Calculated properties

Task: estimate the transition-state theory on r2SCAN+rVV10 result for one Ne atom in phosphorus-doped oxide (PSG) with 1 P per 8 Si (Si32P4O74 cell) (at one supercell's bottleneck, ringed by 5 Si, 1 P and 6 O atoms and centred 2.13 Å from the nearest atom of the empty host, with a closest Ne–O contact of 2.40 Å) (remark: not checked against measurements; the glass is a bond-switching model; uncertain by an order of magnitude or more; a real film may be far more permeable).
Answer: base-10 logarithm of the gas permeability of that cell in mol/(m·s·Pa) at 25 °C in the dilute limit -22.7, base-10 logarithm of the gas permeability of that cell in mol/(m·s·Pa) at 200 °C in the dilute limit -19.5, base-10 logarithm of the gas permeability of that cell in mol/(m·s·Pa) at 400 °C in the dilute limit -17.8 and base-10 logarithm of the gas permeability of that cell in mol/(m·s·Pa) at 900 °C in the dilute limit -16.1

Task: estimate the transition-state theory on r2SCAN+rVV10 result for one Xe atom in non-crystalline SiCN hydrogenated to 39 at.% H (cell formula Si36N22C28H54) (site: bottleneck of one cell, ring atoms: 12 Si, 5 C, 7 N, center to nearest atom of undisturbed glass: 1.47 Å, closest contact: Xe–H 2.54 Å) (remark: not checked against measurements; the glass is a bond-switching model; uncertain by an order of magnitude or more; a real film may be far more permeable).
Answer: base-10 logarithm of the gas permeability of that cell in mol/(m·s·Pa) at 25 °C in the dilute limit -67.4, base-10 logarithm of the gas permeability of that cell in mol/(m·s·Pa) at 200 °C in the dilute limit -47.8 and base-10 logarithm of the gas permeability of that cell in mol/(m·s·Pa) at 400 °C in the dilute limit -37.9

Task: estimate the transition-state theory on r2SCAN+rVV10 result for one NO molecule in amorphous silicon nitride with 20 at.% incorporated H (SiN:H, simulated as Si44N62H26) (at the bottleneck of one simulation cell, centered 1.8 Å from the nearest atom of the unperturbed glass, shortest guest–host contact O···H 2.03 Å) (remark: not checked against measurements; the glass is a bond-switching model; bonds of the glass change; the search can miss sites where the gas takes an electron or reacts; for the intact gas, which may also react with the glass; the gas reacts beyond the saddle; uncertain by an order of magnitude or more; a real film may be far more permeable).
Answer: base-10 logarithm of the gas permeability of that cell in mol/(m·s·Pa) at 25 °C in the dilute limit -48.0, base-10 logarithm of the gas permeability of that cell in mol/(m·s·Pa) at 200 °C in the dilute limit -36.2 and base-10 logarithm of the gas permeability of that cell in mol/(m·s·Pa) at 400 °C in the dilute limit -30.2

Q: What does transition-state theory on r2SCAN+rVV10 give for one N2 molecule in porous organosilicate glass (SiCOH) with a CH3:Si ratio of 2:3 (Si27C18O45H54 model) (at the bottleneck of one simulation cell, centered 2.82 Å from the nearest atom of the unperturbed glass, shortest guest–host contact N···H 2.87 Å) (remark: not checked against measurements; the glass is a bond-switching model; may be far too high, as there is hardly a barrier; a lower path may be missing; the top is approximate, as no saddle converged; uncertain by an order of magnitude or more; a real film may be far more permeable)?
A: The base-10 logarithm of the gas permeability of that cell in mol/(m·s·Pa) at 25 °C in the dilute limit is -11.4, the base-10 logarithm of the gas permeability of that cell in mol/(m·s·Pa) at 200 °C in the dilute limit is -11.9 and the base-10 logarithm of the gas permeability of that cell in mol/(m·s·Pa) at 400 °C in the dilute limit is -12.1.

Task: estimate the transition-state theory on r2SCAN+rVV10 result for one HF molecule in amorphous SiC:H with a hydrogen content of 42 at.% (simulation cell Si40C44H60) (single-cell bottleneck, ring: 9 Si + 9 C, centre to nearest atom of unperturbed glass: 1.58 Å, shortest contact: H–H 1.51 Å) (remark: not checked against measurements; the glass is a bond-switching model; uncertain by an order of magnitude or more; a real film may be far more permeable).
Answer: base-10 logarithm of the gas permeability of that cell in mol/(m·s·Pa) at 200 °C in the dilute limit -22.9 and base-10 logarithm of the gas permeability of that cell in mol/(m·s·Pa) at 400 °C in the dilute limit -20.6

Q: What does transition-state theory on r2SCAN on r2SCAN+rVV10 geometries give for one Kr atom in Si30C10O55H30 supercell representing OSG (SiCOH) with 1 terminal methyl per 3 Si (remark: not checked against measurements; the glass is a bond-switching model; uncertain by an order of magnitude or more; a real film may be far more permeable)?
A: The log10 permeability in mol/(m s Pa) at 25 °C (dilute-gas limit, median of 5 cells) is -29.4, the log10 permeability in mol/(m s Pa) at 200 °C (dilute-gas limit, median of 5 cells) is -23.6 and the log10 permeability in mol/(m s Pa) at 400 °C (dilute-gas limit, median of 5 cells) is -20.7.

Task: estimate the transition-state theory on r2SCAN+rVV10 result for one CO molecule in amorphous carbon-doped silicon oxide (SiCOH) with a methyl/Si molar ratio of unity (represented by Si22C22O33H66) (at the bottleneck of one simulation cell, centered 1.75 Å from the nearest atom of the unperturbed glass, shortest guest–host contact C···H 2.43 Å) (remark: not checked against measurements; the glass is a bond-switching model; what the saddle joins is unconfirmed; the top is approximate, as no saddle converged; uncertain by an order of magnitude or more; a real film may be far more permeable).
Answer: base-10 logarithm of the gas permeability of that cell in mol/(m·s·Pa) at 25 °C in the dilute limit -16.2, base-10 logarithm of the gas permeability of that cell in mol/(m·s·Pa) at 200 °C in the dilute limit -15.5 and base-10 logarithm of the gas permeability of that cell in mol/(m·s·Pa) at 400 °C in the dilute limit -15.2

Q: What does transition-state theory on rev-vdW-DF2 on r2SCAN+rVV10 geometries give for one HCl molecule in vitreous SiO2 (remark: not checked against measurements; a learned potential made the glass; may hold only below about 10^5 Pa; uncertain by an order of magnitude or more; a real film may be far more permeable)?
A: The log10 permeability in mol/(m s Pa) at 25 °C (dilute-gas limit, median of 5 cells) is -38.5.

Task: estimate the transition-state theory on r2SCAN+rVV10 result for one Xe atom in a-C:H with a hydrogen content of 36 at.% (simulation cell C96H54) (diffusion bottleneck of a single cell, 15-atom C ring, center 0.39 Å from the nearest atom of the guest-free host, shortest contact d(Xe–C) = 2.04 Å) (remark: not checked against measurements; the glass is a bond-switching model; the gas is partly an ion, which semilocal DFT favours; uncertain by an order of magnitude or more; a real film may be far more permeable).
Answer: base-10 logarithm of the gas permeability of that cell in mol/(m·s·Pa) at 25 °C in the dilute limit -169.8, base-10 logarithm of the gas permeability of that cell in mol/(m·s·Pa) at 200 °C in the dilute limit -112.5 and base-10 logarithm of the gas permeability of that cell in mol/(m·s·Pa) at 400 °C in the dilute limit -83.5

Q: What does transition-state theory on r2SCAN+rVV10 give for one Ar atom in vitreous Si2N2O (at the bottleneck of one cell, ring of 6 Si, 2 N and 4 O atoms, centered 1.97 Å from the nearest atom of the unperturbed glass, shortest contact Ar–N 2.38 Å) (remark: not checked against measurements; a learned potential made the glass; uncertain by an order of magnitude or more; a real film may be far more permeable)?
A: The base-10 logarithm of the gas permeability of that cell in mol/(m·s·Pa) at 25 °C in the dilute limit is -78.7, the base-10 logarithm of the gas permeability of that cell in mol/(m·s·Pa) at 200 °C in the dilute limit is -55.0, the base-10 logarithm of the gas permeability of that cell in mol/(m·s·Pa) at 400 °C in the dilute limit is -42.9 and the base-10 logarithm of the gas permeability of that cell in mol/(m·s·Pa) at 900 °C in the dilute limit is -30.8.

Q: What does transition-state theory on r2SCAN+rVV10 give for one Ne atom in vitreous HfSiO4 (at one supercell's bottleneck, ringed by 3 Hf, 4 Si and 7 O atoms and centred 1.46 Å from the nearest atom of the empty host, with a closest Ne–O contact of 2.32 Å) (remark: not checked against measurements; a learned potential made the glass; the top is approximate, as no saddle converged; uncertain by an order of magnitude or more; a real film may be far more permeable)?
A: The base-10 logarithm of the gas permeability of that cell in mol/(m·s·Pa) at 25 °C in the dilute limit is -34.3, the base-10 logarithm of the gas permeability of that cell in mol/(m·s·Pa) at 200 °C in the dilute limit is -26.8, the base-10 logarithm of the gas permeability of that cell in mol/(m·s·Pa) at 400 °C in the dilute limit is -22.9 and the base-10 logarithm of the gas permeability of that cell in mol/(m·s·Pa) at 900 °C in the dilute limit is -19.0.

Q: What does transition-state theory on r2SCAN+rVV10 give for one Cl2 molecule in BPSG dielectric containing three boron and two phosphorus atoms per 14 silicon atoms (represented by Si28B6P4O75) (remark: not checked against measurements; the glass is a bond-switching model; may hold only below about 10^5 Pa; uncertain by an order of magnitude or more; a real film may be far more permeable; in some cells a lower path may be missing)?
A: The log10 permeability in mol/(m s Pa) at 25 °C (dilute-gas limit, median of 5 cells) is -40.9.

Q: What does transition-state theory on r2SCAN+rVV10 give for one Cl2 molecule in amorphous SiOCN with 11% H (modelled as Si40O40N18C10H14) (at one cell's bottleneck, in a ring of 8 Si, 1 C, 2 N and 5 O atoms, centred 2.14 Å from the nearest atom of the undisturbed glass, closest contact Cl to H 2.41 Å) (remark: not checked against measurements; the glass is a bond-switching model; may hold only below about 10^4 Pa; for the intact gas, which may also react with the glass; uncertain by an order of magnitude or more; a real film may be far more permeable)?
A: The base-10 logarithm of the gas permeability of that cell in mol/(m·s·Pa) at 25 °C in the dilute limit is -26.1.

Task: estimate the transition-state theory on r2SCAN+rVV10 result for one HCl molecule in FSG dielectric (SiOF) with [F] = 7 at.% (Si36F8O68) (in the ring of 7 Si and 7 O forming one cell's limiting constriction, whose centre lies 2.02 Å from the nearest atom of the undistorted network, shortest contact 1.80 Å for H···O) (remark: not checked against measurements; the glass is a bond-switching model; may hold only below about 10^5 Pa; uncertain by an order of magnitude or more; a real film may be far more permeable).
Answer: base-10 logarithm of the gas permeability of that cell in mol/(m·s·Pa) at 25 °C in the dilute limit -30.4

Q: What does transition-state theory on r2SCAN+rVV10 give for one N2 molecule in amorphous Si42C10O64 cell representing H-free SiOC with 9 at.% C (at one supercell's bottleneck, ringed by 12 Si, 1 C and 11 O atoms and centred 2.82 Å from the nearest atom of the empty host, with a closest N–O contact of 2.90 Å) (remark: not checked against measurements; the glass is a bond-switching model; for the intact gas, which may also react with the glass; the top is approximate, as no saddle converged; uncertain by an order of magnitude or more; a real film may be far more permeable)?
A: The base-10 logarithm of the gas permeability of that cell in mol/(m·s·Pa) at 25 °C in the dilute limit is -13.2, the base-10 logarithm of the gas permeability of that cell in mol/(m·s·Pa) at 200 °C in the dilute limit is -13.5, the base-10 logarithm of the gas permeability of that cell in mol/(m·s·Pa) at 400 °C in the dilute limit is -13.6 and the base-10 logarithm of the gas permeability of that cell in mol/(m·s·Pa) at 900 °C in the dilute limit is -13.6.

Task: estimate the transition-state theory on PBE0-D3(BJ) on r2SCAN+rVV10 geometries result for one He atom in vitreous ZrSiO4 (remark: the same calculation in r2SCAN+rVV10 missed its lab check on average over such films; a learned potential made the glass; uncertain by an order of magnitude or more; a real film may be far more permeable).
Answer: log10 permeability in mol/(m s Pa) at 25 °C (dilute-gas limit, median of 5 cells) -25.5, log10 permeability in mol/(m s Pa) at 200 °C (dilute-gas limit, median of 5 cells) -21.0, log10 permeability in mol/(m s Pa) at 400 °C (dilute-gas limit, median of 5 cells) -18.7 and log10 permeability in mol/(m s Pa) at 900 °C (dilute-gas limit, median of 5 cells) -16.4

Task: estimate the transition-state theory on r2SCAN+rVV10 result for one N2 molecule in amorphous SiO2 network averaging 1/6 OH group per Si atom (model stoichiometry Si36O75H6) (at the bottleneck of one simulation cell, centered 2.33 Å from the nearest atom of the unperturbed glass, shortest guest–host contact N···O 2.66 Å) (remark: not checked against measurements; the glass is a bond-switching model; uncertain by an order of magnitude or more; a real film may be far more permeable).
Answer: base-10 logarithm of the gas permeability of that cell in mol/(m·s·Pa) at 25 °C in the dilute limit -20.8, base-10 logarithm of the gas permeability of that cell in mol/(m·s·Pa) at 200 °C in the dilute limit -18.6 and base-10 logarithm of the gas permeability of that cell in mol/(m·s·Pa) at 400 °C in the dilute limit -17.4

Q: What does transition-state theory on r2SCAN+rVV10 give for one Cl2 molecule in amorphous Si4O5N2 (at one cell's bottleneck, in a ring of 8 Si, 3 N and 5 O atoms, centred 2.13 Å from the nearest atom of the undisturbed glass, closest contact Cl to O 2.57 Å) (remark: not checked against measurements; a learned potential made the glass; for the intact gas, which may also react with the glass; uncertain by an order of magnitude or more; a real film may be far more permeable)?
A: The base-10 logarithm of the gas permeability of that cell in mol/(m·s·Pa) at 25 °C in the dilute limit is -89.6, the base-10 logarithm of the gas permeability of that cell in mol/(m·s·Pa) at 200 °C in the dilute limit is -62.7, the base-10 logarithm of the gas permeability of that cell in mol/(m·s·Pa) at 400 °C in the dilute limit is -49.0 and the base-10 logarithm of the gas permeability of that cell in mol/(m·s·Pa) at 900 °C in the dilute limit is -35.0.

Q: What does transition-state theory on r2SCAN+rVV10 give for one He atom in vitreous ZrO2 (in the ring of 3 Zr and 3 O forming one cell's limiting constriction, whose centre lies 1.29 Å from the nearest atom of the undistorted network, shortest contact 1.98 Å for He···O) (remark: not checked against measurements; a learned potential made the glass; bonds of the glass change; uncertain by an order of magnitude or more; a real film may be far more permeable)?
A: The base-10 logarithm of the gas permeability of that cell in mol/(m·s·Pa) at 25 °C in the dilute limit is -52.9, the base-10 logarithm of the gas permeability of that cell in mol/(m·s·Pa) at 200 °C in the dilute limit is -38.4 and the base-10 logarithm of the gas permeability of that cell in mol/(m·s·Pa) at 400 °C in the dilute limit is -31.0.

Q: What does transition-state theory on r2SCAN on r2SCAN+rVV10 geometries give for one HF molecule in amorphous Si:H at 10 at.% H concentration (cell composition H12Si108) (remark: not checked against measurements; a learned potential made the glass; for the intact gas, which may also react with the glass; uncertain by an order of magnitude or more; a real film may be far more permeable; in some cells a lower path may be missing, or another electronic state may be lower, or one of the path's saddles is unconfirmed, so the barrier may be too low)?
A: The log10 permeability in mol/(m s Pa) at 25 °C (dilute-gas limit, median of 5 cells) is -56.7, the log10 permeability in mol/(m s Pa) at 200 °C (dilute-gas limit, median of 5 cells) is -41.1 and the log10 permeability in mol/(m s Pa) at 400 °C (dilute-gas limit, median of 5 cells) is -33.2.

Task: estimate the transition-state theory on rev-vdW-DF2 on r2SCAN+rVV10 geometries result for one HCl molecule in organosilicate glass (SiCOH) with CH2 as a quarter of its bridges (modelled as Si32C16O48H32) (remark: not checked against measurements; the glass is a bond-switching model; uncertain by an order of magnitude or more; a real film may be far more permeable; in some cells the top is approximate, as no saddle converged, or what the saddle joins is unconfirmed, or the barrier is only a lower bound for its path, or a lower path may be missing).
Answer: log10 permeability in mol/(m s Pa) at 200 °C (dilute-gas limit, median of 5 cells) -24.0 and log10 permeability in mol/(m s Pa) at 400 °C (dilute-gas limit, median of 5 cells) -21.3

Task: estimate the transition-state theory on r2SCAN on r2SCAN+rVV10 geometries result for one H2O molecule in vitreous HfAl2O5 (remark: not checked against measurements; a learned potential made the glass; may hold only below about 10^-1 Pa; for the intact gas, which may also react with the glass; may be too low, as a cell with no path isn't counted; uncertain by an order of magnitude or more; a real film may be far more permeable; in some cells the gas reacts beyond the saddle).
Answer: log10 permeability in mol/(m s Pa) at 25 °C (dilute-gas limit, median of 2 cells) -49.5